Computed values

We ran RS-DDH on the Re(Ga) defect (site 2 of 2) in CaGa4O7 [C2/c] (1 in 8) (remark: doubtful) and found that its computed largest E_g near the Fermi energy is 2.891 eV.
We ran r²SCAN0 on β-gallium oxide [C2/m] and found that its computed largest E_g near the Fermi energy is 5.581 eV and its computed E_gap (HOMO-LUMO) is 5.581 eV. Experimentally, Ga2O3 (C2/m) has a band gap of 4.8 eV.
When the O(N) defect in Zn4P6N12Se [I-43m] (1 in 24) is calculated with DFT (LDA), the computed largest E_g near the Fermi energy is 3.944 eV and the computed E_gap (HOMO-LUMO) is 0.000 eV.
When orthorhombic copper zinc silicon sulfide is calculated with r²SCANh, the computed largest E_g near the Fermi energy is 2.526 eV and the computed E_gap (HOMO-LUMO) is 2.526 eV. Experimentally, Cu2ZnSiS4 (Pmn21) has a band gap of 2.94 eV (orthorhombic, wurtzite-derived).
We ran hybrid DFT (HSE06) on Cr substituting for V in scheelite-type ScVO4 [I41/a] (1 in 4) and found that its computed E_gap (HOMO-LUMO) is 2.473 eV, its net spin magnetization integrated over the cell is 1 μB and its highest spin moment of any atom is 1.017 μB.
We ran hybrid DFT (HSE06) on the (100) surface plane of In3NP2 [Imm2] (7.9 Å film) and found that its IP is 5.77 eV.
When C15 YbIr2 is calculated with DFT (r2SCAN), the near-Fermi-level density of states (DOS, window half-width ≈ 0.4 eV) is 0.806 states/eV per atom.
We ran DFT-PBEsol on the (010) surface plane of Ti2Te3 [C2/m] (5.6 Å film) and found that its near-Fermi-level density of states (DOS, window half-width ≈ 0.2 eV) is 0.767 states/eV per atom.
When the (11-20) surface plane of Mo2Ru4CuAl [R-3m] (8.5 Å film) is calculated with r²SCAN+D3(BJ)+SOC, the work function Φ is 4.82 eV.
We ran r²SCAN+SOC on the Ge(Ga)[0] defect (site 3 of 3) in Ba2ZnGa4Ge3 [P-4m2] (30-atom cell) and found that its near-Fermi-level density of states (DOS, window half-width ≈ 0.4 eV) is 0.273 states/eV per atom.
We ran DFT (LDA) on MgNb2Ir3 [P4/mmm] and found that its near-Fermi-level density of states (DOS, window half-width ≈ 0.4 eV) is 0.732 states/eV per atom.
We ran DFT-PBEsol on the (111) surface plane of platinum digermanide [Fm-3m] (10.4 Å film) and found that its work function Φ is 4.39 eV.
When the (100) surface of Hf8Si [I4/mmm] (9.3 Å film) is calculated with DFT-PBEsol, the computed energy band gap is 0.00 eV.
We ran DFT-PBEsol on Hf2Ir6B [Fm-3m] and found that its near-Fermi-level density of states (DOS, window half-width ≈ 0.4 eV) is 0.364 states/eV per atom.
When K3Ag3SbAs [R3m] is calculated with vdW-DF3-opt2, the cell volume per atom is 28.7 A^3/atom.
When the I(Cl) defect (site 1 of 2) in Cs2NiBrCl5 [I4mm] (5% I) is calculated with EV93, the computed largest E_g near the Fermi energy is 0.435 eV and the computed E_gap (HOMO-LUMO) is 0.435 eV.